| compound | case | functional | remark | energy of reaction for ligand uptake [eV] |
|---|---|---|---|---|
| fluorinated α-Al₂O₃(0001) with 15.3 F/nm² | reaction Al* + F* + HNMe2(g) → Al(NMe2)* + HF(g) at a top Al atom (originally bonded to 3 O and 3 F), 1.37 nm² cell | ωB97M-V//r²SCAN+rVV10 | not checked against measurements | 1.87 |